First-principles data

- Ga-site vacancy close to the interface of SiO2 on the polar Al0.25Ga0.75N faces, interface 1, metal-polar (0001) surface of Al0.25Ga0.75N adjoining SiO2: site 5.8 Å within Al0.25Ga0.75N, bonded to 4 N: TASK (remark: one site in one model; a metastable level in HSE06; a broken-symmetry spin state; the same calculation in HSE06 missed its lab check) (+1/0) charge transition level above the VBM of Al0.25Ga0.75N 0.26 eV
- gallium on the silicon site near the interface of Si3N4 on polar-face Al0.25Ga0.75N, 0.8 Å into the amorphous Si3N4 from interface 2, the N face, (000-1), of Al0.25Ga0.75N against Si3N4, at a site bonded to 4 N: HSE (remark: one site in one model; this method missed its lab check) (0/-1) charge transition level above the VBM of Al0.25Ga0.75N 1.03 eV, conduction band minimum of Al0.25Ga0.75N minus the (0/-1) charge transition level 2.69 eV, ε(0/-1) − E_VBM, a-Si3N4 0.50 eV, conduction band minimum of amorphous Si3N4 minus the (0/-1) charge transition level 3.94 eV
- H_i near the Al2O3/Al0.25Ga0.75N(0001) interface, 5.0 Å into the Al0.25Ga0.75N from interface 2, the N face, (000-1), of Al0.25Ga0.75N against Al2O3, bonded to 1 N at charge +1, bonded to 1 Al + 2 Ga at charge -1: r²SCAN (remark: one site in one model; the same calculation in HSE06 missed its lab check) (+1/-1) charge transition level above the VBM of Al0.25Ga0.75N 2.38 eV